Calculations on Sn(NH2)2F2 [C2/m] (T = 300 K) with r2SCAN+rVV10 yield a lattice contribution to the thermal conductivity along b within one grain of size 100 nm of 11 W m-1 K-1.
Calculations on CaYMo2O8 [I-4] (T = 600 K) with r2SCAN+U yield a lattice thermal conductivity along the a axis within a single 100 nm grain of 1.9 W m-1 K-1, a lattice contribution to the thermal conductivity along b within one grain of size 100 nm of 1.9 W m-1 K-1 and a lattice thermal conductivity along the c axis within a single 100 nm grain of 1.4 W m-1 K-1.